Simulation summary

| Crystal | Symmetry | Case | Method | Result |
|---|---|---|---|---|
| Zr5W | P-6m2 | - | r2SCAN+rVV10 | crystal density 8.02 g/cm3; energy relative to competing phases 272 meV/atom; crystal binding energy relative to isolated atoms 6.14 eV per atom; DOS(E_F) 0.73 per eV per atom |
| perovskite LaInO3(100) surface | - | - | r2SCAN+rVV10 | E_surf 1.37 J m⁻² |
| tetragonal FeAg | P4/mmm | - | r2SCAN | net magnetic moment μ 1.52 μB per atom |
| Li4CrTiO6 | C2 | - | r2SCAN+U | crystal density 3.60 g/cm3; energy relative to competing phases 19 meV/atom |
| monoclinic Cu2SnSe2S | Cc | - | r2SCAN+rVV10 | E_f -0.36 eV per atom |
| orthorhombic ordered Sr0.5Ca0.5O | Pnma | - | r2SCAN | net magnetic moment μ 0.00 μB per atom |
| K2TeS3 | P21/c | - | r2SCAN+rVV10 | crystal density 2.71 g/cm3; energy relative to competing phases -57 meV/atom; crystal binding energy relative to isolated atoms 3.14 eV per atom |
| trigonal Al2CS | P-3m1 | - | HSE06 | calculated bandgap 3.36 eV |
| tetragonal Ni4PdPt3 | P4/mmm | - | r2SCAN | bulk elastic modulus 223 GPa |
| Sc2AlB6 | P6/mmm | (0001) surface | r2SCAN | work function φ 4.56 eV |
| FeCo4Al3 | Im-3m | - | r2SCAN | G 96 GPa; Young's modulus 249 GPa |
| orthorhombic LaBO3 | - | - | HSE06 | calculated minimum direct energy gap 6.72 eV |
| tetragonal Zn2GeSe4 | I-42m | - | HSE06+D3 | atomic volume 23.4 Å³ per atom |
| hexagonal GdMgPt | P-62m | - | r2SCAN | crystal density 9.66 g/cm3; energy relative to competing phases -55 meV/atom; crystal binding energy relative to isolated atoms 4.77 eV per atom; DOS(E_F) 0.61 per eV per atom |
| trigonal BaSr2O3 | P-3m1 | substitutional F impurity at the O site | the study of a defect (r2SCAN, against HSE06's band edges) | defect formation energy at mid-gap under the most favorable growth conditions -1.23 eV |
| tetragonal Ti4TaAl3 | P4/mmm | - | r2SCAN | crystal density 5.75 g/cm3; energy relative to competing phases 35 meV/atom; crystal binding energy relative to isolated atoms 5.01 eV per atom; DOS(E_F) 0.48 per eV per atom |